Simulation summary

ScTiN [P-6m2] by r2SCAN meta-GGA → cell volume per atom 13.9 Å³/atom
trigonal B2Al4AsSb5 [P3m1, #156], under +2.25% shear between [0001] and [1-100] by GGA-PBEsol → minimum optical phonon frequency ω_min at the Γ point (imaginary modes negative) 31.16 cm^-1
tetragonal Na2MgI4 [I4/mmm, #139] by HSE06 hybrid DFT → computed Eg (direct) 3.430 eV
monoclinic ZrTi3Si2Ge2 [Pm, #6] by r2SCAN meta-GGA → cell volume per atom 16.1 Å³/atom
MgCdHg3S5 [R3m] by SevenNet-l3i5+D3(BJ) (machine-learned potential) (remark: without LO-TO splitting) → highest optical phonon frequency at Γ 350 cm^-1
CsRbInGaO4 [I-4], at 6 GPa by HSE06 hybrid DFT → computed Eg (direct) 4.199 eV
tetragonal Sc2RhPt [P4/mmm, #123] by HSE06 hybrid DFT → minimum optical phonon frequency ω_min at the Γ point (imaginary modes negative) 96.02 cm^-1
trigonal HfSn3S3Se5 [P3m1, #156], +1.5% strain along [11-20], no Poisson relaxation by HSEsol → computed energy gap 1.05 eV
tetragonal titanium tritelluride [P4/mmm, #123] by HSE06 hybrid DFT → single-crystal elastic constant C44 -3.33 GPa, maximum local spin moment 1.810 μB
monoclinic YVCu2Te4 [P2/m, #10] by AM05 → computed energy gap 0.00 eV
tetragonal ordered W1.5Mo0.5Ru [P4/mmm, #123] by HSE12s → cell volume per atom 14.9 Å³/atom
trigonal CaBeZn2S4 [P3m1, #156] by LC-ωPBE (remark: without LO-TO splitting) → highest optical phonon frequency at Γ 633 cm^-1
orthorhombic CdPb2S3 [Immm, #71], biaxially strained by +1.6% in the (001) plane by r2SCAN meta-GGA → E(ε) − E(0) 4.270 meV/atom, ⟨σ∥⟩ (tension positive) 1.706 GPa
CdSn [Pm-3m] by DFT-LDA (remark: without LO-TO splitting) → highest optical phonon frequency at Γ 88 cm^-1
1T-vanadium disulfide by PBEsol+DMFT → maximum dynamically screened moment of a d shell in the paramagnetic state 0.451 μB, maximum equal-time d-shell moment 1.837 μB, quasiparticle mass enhancement 1/Z 1.445
Pt2Ge3SeTe4 [Imm2] by DFT-LDA (remark: doubtful: it includes the strain energy of another functional's geometry) → E_f -0.10 eV/atom
rhombohedral aluminum oxide [R3m, #160], biaxially strained by +3% in the (0001) plane by BLYP+D3(BJ) → E(ε) − E(0) 25.41 meV/atom, ⟨σ∥⟩ (tension positive) 13.71 GPa
trigonal Ga2AlPAs2 [P3m1, #156] by SevenNet-l3i5 (machine-learned potential) → cell volume per atom 22.6 Å³/atom
AlSeI [C2/m] by rVV10 → cell volume per atom 32.2 Å³/atom
tetragonal SrCu2O2 [I41/amd, #141], biaxially strained by +0.5% in the (001) plane by r2SCAN meta-GGA → E(ε) − E(0) 0.112 meV/atom, ⟨σ∥⟩ (tension positive) 0.454 GPa
orthorhombic CaMgS2 [Cmcm, #63] by HSE06 hybrid DFT → computed energy gap 4.01 eV
rhombohedral CoI3 [R-3, #148], external pressure of 3 GPa by vdW-DF-cx → computed energy gap 0.22 eV
monoclinic SnBr3 [C2/m, #12] by r2SCAN+D3(BJ) → minimum optical phonon frequency ω_min at the Γ point (imaginary modes negative) 20.31 cm^-1
tetragonal Mg3RhCd2 [P4/mmm, #123], fixed Mg3RhAg2 cell by DFT-LDA → DOS within ~0.2 eV of EF 0.293 states/eV per atom